formula, symmetry, theory, crystal density [g/cm^3], formation energy with respect to competing phases [meV atom⁻¹], E_coh per atom [eV/atom], DOS(E_F) [per eV per atom]
Y5Ge4Se14, #2, r2SCAN+rVV10, 4.86, 76, 4.54, 0.54